crystal	symmetry	system	method	remark	result
monoclinic ordered Zr0.5Ti0.5PdSi2	Pm	-0.75% biaxial strain in the (001) plane	r2SCAN meta-GGA	-	DOS within ~0.2 eV of EF 0.388 states/eV per atom; E_strain 1.022 meV atom⁻¹; mean in-plane normal stress in the tension-positive convention -1.363 GPa
monoclinic Cd3MnMg4S4Te4	Cm	-	TASK	-	net magnetic moment μ 0.31 μB/atom
V5CoSi2	P-4m2	-	mBEEF	-	DOS within ~0.2 eV of EF 0.727 states/eV per atom
rhombohedral Hg7Se6Te	R3m	-	WC	doubtful: it includes the strain energy of another functional's geometry	formation energy from the elements -0.23 eV per atom